Simulation summary

Compound & Space group & System & Functional & Remark & Result \\
\hline
Ca$_{5}$Pt$_{2}$ & C2/c & - & DFT (r2SCAN) & - & average volume per atom 28.9 Å³/atom \\
NdZnSbO & P4/nmm & - & py-sc-fermi, on r²SCAN's energies with HSE06's band edges & or more & common logarithm of the number of dissolved acceptor impurity atoms per cubic centimetre 20.8 \\
CaCuSi2 & Cmcm & face: (0 1 0) & DFT (r2SCAN) & - & surface energy of the most stable (010) termination 0.97 J/m2; work function of the most stable (010) termination 1.89 eV \\
Mg3Nb2O8 & I41/a & - & hybrid DFT (HSE06) & - & heat of formation -2.78 eV/atom \\
Mg$_{4}$Se$_{3}$S & R3m & (11$\bar{2}$0) surface plane & DFT (r2SCAN) & - & surface energy per unit area 0.56 J/m2 \\
Ag3SnAs7 & P21/m & - & DFT (r2SCAN) & - & average volume per atom 23.4 Å³/atom \\
Ba$_{2}$SrTeO$_{6}$ & R$\bar{3}$ & - & hybrid DFT (HSE06) & - & calculated band gap 5.28 eV \\
La$_{5}$Cu$_{6}$ & Cmmm & (010) surface plane & RPBE & - & RPBE-calculated hydrogen adsorption energy ΔE_H* -0.46 eV; RPBE-calculated sulfur adsorption energy ΔE_S* -2.87 eV; ΔE_H* − ΔE_S* (RPBE) 2.41 eV \\
filled skutterudite CaRu$_{4}$As$_{12}$ & - & - & DFT (r2SCAN) & - & mass per unit volume 7.18 g/cm3; signed distance to the hull of all other phases (positive above) 23 meV/atom; E$_{coh}$ per atom 4.08 eV/atom; electronic density of states at the Fermi level N(E$_{F}$) 0.32 per eV per atom \\
H-type La2Si2O7 & P-1 & - & hybrid DFT (HSE06) & - & calculated direct band gap 6.86 eV \\
Sb$_{3}$AsTe$_{6}$ & P2$_{1}$/m & (10$\bar{2}$) surface plane & r²SCAN+rVV10 & - & surface energy per unit area 0.18 J/m2 \\
cotunnite-type BaBrCl & - & - & r²SCAN+rVV10 & - & average volume per atom 32.3 Å³/atom \\